* face-centered cubic palladium: DFT-PBE (remark: doubtful) N(E) within ~0.4 eV of EF 1.669 states/eV per atom
* Si3C (P-4m2): DFT-PBEsol N(E) within ~0.4 eV of EF 0.159 states/eV per atom, highest zone-center phonon frequency of the computed cell 625.2 cm⁻¹
* pyrite-type osmium ditelluride: MS2 (remark: doubtful) N(E) within ~0.4 eV of EF 0.092 states/eV per atom
* Cd5Mg (P-62m): RPBE (remark: doubtful: it relaxed to a cell whose proportions differ from the given one's by over 8%) N(E) within ~0.4 eV of EF 0.314 states/eV per atom